First-principles data

## a-SiO_x with x = 1.75 (simulation cell: Si40O70), reaction Si-O + HCl → Si-Cl + H-O of one molecule with one Si-O bond, one typical site, bond length 1.62 Å, attacked Si bound to 3 O and 1 Si, leaving O bound to 2 Si with a bond angle of 156°
r2SCAN on r2SCAN+rVV10 geometries results
remark: not checked against measurements; the glass is a bond-switching model
pre-reactive complex energy relative to the separated reactants (free molecule and empty glass): 1.16 eV

## hexagonal TaN (tantalum nitride) in P-6m2, no. 187, unsupported 1.3-nm-thick nanosheet with (0001) faces, made, 9-atomic-layer slab, Ta termination on both surfaces, ordered Cl overlayer adsorbed on the upper one at a coverage of 6.7 atoms/nm², 300 K, current ∥ [11-20]
PBEsol on rescaled r2SCAN geometries results
remark: not checked against measurements; a slightly lower magnetic state may exist; the adsorbed atoms are so close that they probably repel and overlap
ballistic conductance normalised to width: 4.76 G₀/nm
Sharvin conductance per unit cross section GSh/A: 0.286 ×10¹⁵ S/m²
ballistic conductance per unit area relative to bulk: 6.15
bulk-normalized conductivity (CRTA, same τ as bulk): 5.32

## Si dangling bond with two Si and one O back bonds near the Si(001)/HfSiO4 interface, 0.6 Å into the Si from interface 2, the lower (001) face of Si against HfSiO4, total charge 0, reaction: Si-H + H′2 → Si-H′ + HH′
RPBE results
remark: one path at one site in one model; the same calculation in HSE06 missed its lab check
reactant-state energy measured from the neutral passivated site and a gas-phase H2 molecule at infinite separation: 0.57 eV
TS energy vs. isolated neutral passivated site + H2(g): 2.47 eV
product-state energy referenced to the isolated neutral passivated defect and gaseous H2: 0.48 eV

## Ni diffusion along the (10-12)[1-210] symmetric tilt grain boundary in hcp Ru
DFT-PBEsol results
remark: the same calculation in r2SCAN missed its lab check
segregation energy relative to the most stable site in bulk Ru (negative = favourable): -0.58 eV

## hydroxylated α-cristobalite SiO2(101) (single silanols, 4.9 OH/nm²), band of the symmetric C-H stretch of CH3 bonded to O (3 modes per cell) at the reacting site after the step O-H* + Si(nPr)(OMe)3 → O-Si(OMe)3* + C3H8, 1.6 nm² surface cell
DFT-PBEsol results
remark: not checked against measurements; the product may have lower forms; rough, from few k-points
infrared intensity per cell, sum of the two in-plane polarizations: 100 km/mol

## amorphous-phase Ga2O3, O atom (bonded to 3 Ga; 2.72 Å from the defect) at interstitial H (charge +1; as a hydroxyl; nearest metals Ga at 2.4 Å, Ga at 2.5 Å, Ga at 2.8 Å, Ga at 3.0 Å and Ga at 3.1 Å)
DFT (r2SCAN) results
remark: not checked against measurements; a learned potential made the glass; includes a lasting rearrangement of the glass; without the cell's charged background, about 0.2 eV higher per unit of positive charge; with the core hole its sign may differ
O 1s binding energy shift without final-state effects, relative to the O average in the defect-free film: -0.09 eV
initial-state oxygen 1s core-electron binding energy minus that of the same atom without the defect: 0.15 eV

## 4H-silicon carbide, O_i-Ga_Si complex, 4H polytype, charge 0, spin 1/2, on the quasi-cubic site of Si, about Cs symmetry, nucleus: Si with 4 C at 1.86 to 1.89 Å, 4.46 Å from the atom with the most spin, mean of 2 alike
r2SCAN on HSE06 geometries results
remark: the isotropic part lacks core polarization
²⁹Si isotropic hf coupling (Axx + Ayy + Azz)/3: -13.6 MHz
A_dip(²⁹Si) (A∥ = A_iso + 2A_dip): -1.58 MHz

## (2×1)-reconstructed Si0.5Ge0.5(100) surface with every dimer atom capped by a single Cl, one impact of a neutral 5 eV H atom, incident at 0° to the surface normal, trajectory 0.53 Å from Cl (height 2.0 Å above the top) and 1.22 Å from a top-level Ge, 0 K slab
r2SCAN molecular dynamics results
remark: one trajectory, not a mean
max. H depth relative to the highest host atom (positive below, negative above): -2.77 Å
r_min(projectile–Cl) over the trajectory: 0.98 Å
r_min(projectile–Ge) over the trajectory: 3.10 Å
highest single-atom silicon recoil energy in the target: 0.01 eV
highest single-atom germanium recoil energy in the target: 0.04 eV
highest single-atom chlorine recoil energy in the target: 0.12 eV

## pristine AlN(10-10), band of the antisymmetric N-C stretch of CH3 bonded to N (the highest in wavenumber of 3 such; one mode per cell) at the reacting site after the step Hf(NMe2)4 → Hf(NMe2)3* + NMe2*, 0.9 nm² surface cell
r2SCAN+rVV10 results
remark: not checked against measurements; the product may have lower forms
IR band intensity per simulation cell (electric field along the surface normal): 14 km/mol

## hydroxyl-covered (0001) face of alpha-Al2O3 with 15.3 bridged OH groups/nm², band of the Al-O stretch of OH bonded to two Al (one mode per cell) at the reacting site after the step O-H* + SiMe2(NMe2)2 → O-SiMe2(NMe2)* + HNMe2, 1.4 nm² surface cell
r2SCAN+rVV10 results
remark: not checked against measurements; the product may have lower forms; less sure, as it couples to atoms that were held
IR band intensity per simulation cell (electric field along the surface normal): 25 km/mol

## CH3CH2OH* → CH3CH2O* + H* on Rh(111) precovered with 9.9 F/nm², supercell area of 1.01 nm²
RPBE//rev-vdW-DF2 results
remark: the barrier may be too high, as the path starts above the reactants' lowest state
forward activation barrier from the adsorbed reactant: 2.23 eV
activation energy of the reverse reaction from the separately adsorbed products: 1.13 eV
transition-state energy relative to the gas-phase reactant: 1.45 eV
transition-state energy relative to that on the clean surface, both referenced to the gas phase: 0.45 eV

## the reaction cyclo[CH(SiI)CHCHCHCH]* → cyclo[CH(Si)CHCHCHCH]* + I* on Si-terminated C49-TiSi2(021) (axes a < c < b)
harmonic transition-state theory on r2SCAN+rVV10//rev-vdW-DF2 results
remark: the same calculation in rev-vdW-DF2 missed its lab check on barriers; the barrier may be too low, as DFT didn't follow the whole path
decadic logarithm of the forward rate coefficient in s⁻¹ at 200 °C: 7.4
decadic logarithm of the forward rate coefficient in s⁻¹ at 300 °C: 8.3
decadic logarithm of the forward rate coefficient in s⁻¹ at 400 °C: 8.9
log10 of the site-normalized backward rate constant in s⁻¹ at unit coverages, 300 °C: 3.3

## potassium interstitial in amorphous Ru37Ta37N26, starting positions at the largest voids, after relaxation, mean over sites
DFT (r2SCAN) results
remark: not checked against measurements; a learned potential made the glass
solution energy referenced to bulk K: 2.73 eV

## bare InP(110) following bromine adsorption, 12.2 × 10¹⁴ cm⁻² Br added, removal of one surface atom as InBr3(g), 1.47 nm² supercell
r2SCAN+rVV10 results
remark: not checked against measurements; a rebuilt layer, which a real surface needn't reach; an upper bound
removal energy at the easiest site found, with any ligands taken from the surface: 1.82 eV

## alpha-AlF3 (01-12), 5-fold coordinated site, reaction Al* + F* + Htfac(g) → Al(tfac)* + HF(g) (tfac = trifluoroacetylacetonate) at a top Al atom (originally bonded to 5 F), 1.92 nm² supercell
HSE06-D3(BJ)//r2SCAN+rVV10 results
remark: not checked against measurements
energy of reaction for ligand uptake: -1.22 eV

## a-Ta2O5 (4.7 OH/nm²), etch step *Ta + *OH + HBr(g) → *Ta-Br + H2O(g) (HBr turning OH into H2O), one Ta whose initial Ta–O distances are 1.86, 1.90, 1.93, 1.97, 2.16, 2.17 Å, in a 1.27 nm² cell
RPBE//r2SCAN+rVV10 results
remark: not checked against measurements; a better way to the gas may need less; one patch of a glass that a learned potential made; the surface is metastable, as it has a lower form
desorption energy E_des of the volatile product: -0.17 eV

## monoclinic hafnium oxide, S_O-Mg_Hf complex, charge -1, spin 1/2, on the O site with 3 Hf at a mean 2.08 Å, about C1 symmetry, nucleus: Hf with 6 O at 2.09 to 2.22 Å and 1 S at 2.47 Å, 2.47 Å from the atom with the most spin
r2SCAN on HSE06 geometries results
remark: this charge is never the stable one
atomic spin population (Voronoi partitioning): -0.001 electrons

## a shorted capacitor of polar (Pca21) ZrO2 (001) between Ti-ended TiN(111) electrodes, 8 cation planes thick, rock-salt TiN strained to fit the film, abrupt single-domain model, polarization counted from cubic fluorite, with 1/2 O added for each outermost cation at its top interface, polarized away from the top interface
PBEsol on r2SCAN+rVV10 geometries results
remark: not checked against measurements; a band edge is near the Fermi level in r2SCAN+rVV10, so carriers may spill into the film; electrons in the film probably pin an interface's barrier; a band edge is near the Fermi level in r2SCAN+rVV10, so carriers may spill into the film in the reference capacitor; electrons in the film probably pin an interface's barrier in the reference capacitor
change in the top electron barrier on going from the stoichiometric to the off-stoichiometric interface: -0.22 eV

## cubic CoSi2 (cobalt disilicide) in Fm-3m, no. 225, Fe_Si
DFT (r2SCAN) results
Bader charge on Fe: 0.47 e
atomic magnetic moment of iron: 2.51 Bohr magnetons
V_rel: 1.0 Å³
closest Fe-Co contact: 2.28 Å
closest Fe-Si contact: 2.67 Å

## MgO in Fm-3m, Cd on Mg's site, charge 0, atom: O with 5 Mg at 2.01 to 2.13 Å and 1 Cd at 2.23 Å, 2.2 Å from the defect
PBEsol ΔSCF on r2SCAN geometries results
remark: such values missed their lab check
O 1s core-level binding energy shift from the defect-free crystal: -0.12 eV

## a-GaZnO (Ga:Zn = 5:1), Ga atom (bonded to 4 O; 3.23 Å from the defect) at an O vacancy holding one H (charge -1; as H on metal; the missing O was bonded to 2 Ga and 1 Zn; nearest metals Ga at 1.4 Å, Ga at 1.8 Å, Zn at 2.8 Å, Ga at 3.2 Å and Ga at 3.3 Å)
DFT (r2SCAN) results
remark: not checked against measurements; a learned potential made the glass; metals trap two of the electrons; without the cell's charged background, about 0.2 eV higher per unit of positive charge; with the core hole its sign may differ
Ga 1s binding energy shift without final-state effects, relative to the Ga average in the defect-free film: 0.18 eV
initial-state gallium 1s core-electron binding energy minus that of the same atom without the defect: 0.05 eV

## gaseous Te(NH2)(NEt2), name: amido(diethylamido)tellurium
G0W0@ωB97X-D3(BJ)//ωB97X-D3(BJ) results
remark: not checked against measurements
binding energy of occupied level 14, counted from the highest, with levels of like energy grouped: 18.1 eV
binding energy of occupied level 15, counted from the highest, with levels of like energy grouped: 20.3 eV
binding energy of occupied level 16, counted from the highest, with levels of like energy grouped: 20.5 eV
binding energy of occupied level 17, counted from the highest, with levels of like energy grouped: 23.0 eV
binding energy of occupied level 18, counted from the highest, with levels of like energy grouped: 24.4 eV
binding energy of occupied level 19, counted from the highest, with levels of like energy grouped: 26.4 eV

## hexagonal Ti3SiC2 (titanium silicon carbide) in P63/mmc, no. 194, Cr diffusion via vacancies, on the Si sublattice, in a pair with one Si vacancy
optB86b-vdW on r2SCAN geometries results
remark: the same calculation in r2SCAN missed its lab check
extrinsic diffusion activation energy (fixed vacancy concentration): 0.79 eV

## HfZrO4 (HZO) in Pc, no. 7, V_O-La_Zr complex, polar orthorhombic phase, Hf and Zr in alternate (001) planes, charge 0, spin 1/2, on the O site with 1 Hf and 2 Zr at a mean 2.11 Å, about C1 symmetry, nucleus: Zr with 6 O at 2.02 to 2.24 Å, 3.58 Å from the atom with the most spin
hybrid DFT (HSE06) results
remark: the isotropic part lacks core polarization
⁹¹Zr anisotropic hyperfine coupling constant b (A∥ = a + 2b): -11.4 MHz

## cleavage of CH3CH2I* into CH3CHI* and H* on the (111) face of iridium predosed with 2.5 Me-amd per square nanometre, 1.61 nm² cell, Me-amd: N,N'-dimethylacetamidinate
RPBE//rev-vdW-DF2 results
activation energy of the reverse reaction from the separately adsorbed products: 1.11 eV

## perovskite-type CaTiO3 in which sodium replaces 2 of the calcium atoms and niobium replaces 2 of the titanium atoms in 8 formula units, SG P1, 1 SQS cell, unstressed, pc axes a ≤ b ≤ c
DFT-PBEsol results
remark: not checked against measurements; the perovskite cell's tilts and polarity may come from its cation order
mean bridging-anion bond angle between neighbouring octahedra: 153.9 °
maximum lattice angle deviation from 90°: 1.1 °

## aqueous-phase scission of the germanium–oxygen bond in GeH(SiH3)2-OH (a molecular model for SiGe) by the F⁻ ion, 3 extra explicit H2O, [etchant] = 1 M, associative pathway
LC-ωPBE-D3(BJ)/SMD//B3LYP-D4 results
remark: this method missed its lab check; in ωB97M-V/SMD it lies below a neighboring minimum, so is no barrier from that side
free energy of the second transition state (Ge–O bond breaking and 2 hydrogen transfers) with respect to the isolated reactants at 25 °C: 88.4 kJ/mol

## zinc-blende GaSb in F-43m, Si on Sb's site next to a vacancy of Sb, charge +2
DFT (r2SCAN) results
remark: such values missed their lab check, which had only other elements; one k-point can split like atoms by about 0.3 eV
Ga 2p initial-state CLS (binding-energy scale, perfect-crystal reference) of one atom at a distance of 5.2 Å from the defect centre: 0.96 eV
initial-state chemical shift of the Sb 3d binding energy with respect to the defect-free host, averaged over 4 atoms located 5.7 Å from the center of the defect: 0.17 eV
initial-state chemical shift of the Sb 3d binding energy with respect to the defect-free host, averaged over 3 atoms located 5.8 Å from the center of the defect: 0.48 eV
Sb 3d initial-state CLS (binding-energy scale, perfect-crystal reference) of one atom at a distance of 6.4 Å from the defect centre: 0.16 eV
Sb 3d initial-state CLS (binding-energy scale, perfect-crystal reference) of one atom at a distance of 6.6 Å from the defect centre: 0.48 eV

## a-InGaO (In:Ga = 2:1), In atom (bonded to 6 O; 2.99 Å from the defect) at interstitial H (charge -1; as a hydroxyl; nearest metals Ga at 2.5 Å, In at 2.7 Å, In at 2.8 Å, In at 3.0 Å and In at 3.1 Å)
LAK on r2SCAN geometries results
remark: such values missed their lab check, which had only other elements; a learned potential made the glass; it may ionize in a larger cell; metals trap two of the electrons, and in HSE06 such forms are almost never as stable as charge +1; includes a lasting rearrangement of the glass
¹¹⁵In NMR quadrupolar coupling parameter C_Q: 314 MHz

## c-ZnS:Cl (F-43m) with Cl_S on 6.25% of S sites, 1.6×10²¹ cm⁻³, periodically doped with neutral impurities, r2SCAN cell parameters from before doping, excluding SOC
LAK on r2SCAN geometries results
remark: the same calculation in HSE06 missed its lab check
Moss–Burstein shift from rigid-band filling of the pure host to the same electron concentration: 1.226 eV
optical effective mass m*_opt from rigidly filling the undoped host's conduction band with as many electrons: 0.516 m_e
unscreened Drude plasma frequency of the pure host with equivalent rigid-band electron doping: 2.07 eV

## C vacancy near the SiO2/4H-SiC interface on the polar faces (model 3), 6.4 Å deep in 4H-SiC from interface 1, SiO2 on the (0001) Si face, 4-fold Si-coordinated site
hybrid DFT (HSE06) results
remark: one site in one model; this method missed its lab check
A_iso(29Si) of the atom with the highest spin population, q = -1: -353.3 MHz

## gas-phase dissociation PH2(hmds) → PH(hmds) + H, hmds: bis(trimethylsilyl)amido
B2GP-PLYP-D3(BJ)//ωB97X-D3(BJ) results
remark: not checked against measurements
dissociation energy at 0 K: 3.07 eV